crystal  system  method  remark  result
borophosphosilicate glass with three B and two P to 14 Si (modelled as Si28B6P4O75)  reaction B-O + HCl → B-Cl + H-O of one molecule with one B-O bond, at one 1.35 Å bond picked as typical, with the attacked B bonded to 3 O, and the leaving O to 1 B and 1 Si at an angle of 142° to the bond, with the molecule beside it, before it reacts  r2SCAN+rVV10  the glass is a bond-switching model  distance of the departing oxygen atom from the attacked boron atom 1.36 Å; r(B_attacked–Cl_molecule) 4.46 Å; d(Cl_molecule–H_transferred) 1.29 Å; d(O_leaving–H_transferred) 2.60 Å
B-doped silica glass with B/Si = 4/15 (simulated as Si30B8O72)  reaction B-O + H2O → B-OH + H-O of one molecule with one B-O bond, at one 1.37 Å bond picked for a low product, with the attacked B bonded to 3 O, and the leaving O to 2 B at an angle of 130° to the bond, in the product  r2SCAN+rVV10  the glass is a bond-switching model  distance of the departing oxygen atom from the attacked boron atom 3.86 Å; r(B_attacked–O_molecule) 1.36 Å; d(O_molecule–H_transferred) 3.03 Å; d(O_leaving–H_transferred) 0.97 Å